Formula  Symmetry  Case  Method  Remark  Result
Cu2Ta4O11  C2/c  no spin  r²SCAN+U  -  average volume per atom 12.3 A^3/atom
monoclinic FeMn2KO6 (001)  C2/m  -  r²SCAN+U  -  E_vac − E_VBM 3.47 eV
Li3MgGeP3  Cc  -  r2SCAN  -  B0 50 GPa
cubic BiLiS2  Fd-3m  -  HSEsol  -  average volume per atom 20.8 A^3/atom
tetragonal Be13Zn3Cd4Te20  P-4m2  -  r²SCAN+rVV10  -  ρ_calc 5.41 g/cm3; decomposition energy (negative if stable) 38 meV/atom; cohesive energy 3.22 eV/atom
Cu9Au5  R-3m  (01-15) surface  r2SCAN  perhaps lowered by a distortion  surface energy 1.12 J/m^2
CaIn2O4  Fd-3m  -  r²SCANh  -  ΔEf -2.25 eV/atom
triclinic W2HgSmO8  P-1  -  r²SCAN+rVV10  -  ΔEf -2.46 eV/atom